TlCuCdS2 (thallium copper cadmium sulfide) (P2/c) was studied in r2SCAN+rVV10 shifted to the HSE06 gap, where its refractive index at 589 nm (at 45° from c) equals 2.74, its refractive index at 589 nm (along b) equals 2.86 and its refractive index at 589 nm (at 29° from a) equals 3.06.

Within r2SCAN meta-GGA, GaCr5Se8 (C2/m) is found to have a mean Bader charge (Ga) of 0.65 e, a mean Bader charge (Cr) of 1.25 e and a mean Bader charge (Se) of -0.86 e.

Within r2SCAN meta-GGA, Zr6Pd5Cu intermetallic (P-1) is found to have a nearest neighbours (Zr–Pd) of 2.71 Å and a nearest neighbours (Zr–Cu) of 2.78 Å.

Within r2SCAN+rVV10 shifted to the HSE06 gap, SnInBr2Cl (Imm2) is found to have a refractive index at long wavelengths of 2.65, an electronic permittivity of 7.00, a refractive index at 589 nm of 2.77, a birefringence at long wavelengths of 0.391, a birefringence at 589 nm of 0.186 and an onset of direct absorption at 1 per μm of 1.09 eV.